Calculated properties

| compound | space group | case | theory | result |
|---|---|---|---|---|
| TaV₄B₆ | Cmmm | - | r2SCAN | unscreened free-carrier plasma energy ħω_p 4.24 eV; minimum unscreened plasma energy over polarizations 3.87 eV; solar absorptance of an opaque sample 42 %; daylight transmission at 10 nm thickness 24 %; spectral width of the hyperbolic regime 0.00 eV; mean imaginary part of the interband dielectric function from 800 to 2500 nm 39 |
| Ru₂Ir | Pnma | Ir-193 Moessbauer spectrometry | r2SCAN | chemical isomer shift of Ir relative to iridium metal 0.91 mm/s |